Simulation summary

## titanium trisulfide, 2D sheet
rev-vdW-DF2 results
ionisation energy: 5.6 eV

## Fe3Co in Immm, (010) surface, 5.9 Å film
DFT-LDA results
DOS within ~0.2 eV of E_F: 0.865 states/eV per atom
spin polarisation near the Fermi level: -62.88 %
highest spin moment of any atom: 2.788 Bohr magnetons

## PdSeS in P2₁/c, no. 14, (001) surface plane, film thickness 8.7 Å
GGA-PBEsol results
⟨d_NN⟩: 2.273 Å
height difference between the highest and lowest nuclei in the film: 7.736 Å
closest atom–atom distance: 2.049 Å

## ZnIn₂TeSe₃ in Cm, no. 8
PET-OMat-S (machine-learned potential) results
VRH shear modulus G: 16.09 GPa
E_Hill: 40.62 GPa
highest Γ-point phonon frequency of the simulation cell: 197.8 cm-1
ΔE_mix vs. I4̄2m ZnIn₂Se₄ and I4̄2m ZnIn₂Te₄: 5.311 meV/atom
ν (Hill average): 0.262
speed of sound (longitudinal, polycrystalline): 3.110 km s⁻¹